| Formula | Symmetry | Theory | Remark | Formation energy from the elements [eV per atom] |
|---|---|---|---|---|
| orthorhombic ordered Sn₀.₅Ge₀.₅S | Pmc2₁ | r²SCAN+rVV10 | doubtful: it includes the strain energy of another functional's geometry | -0.4 |
| defect chalcopyrite zinc selenogallate | - | DFT-PBE | - | -0.7 |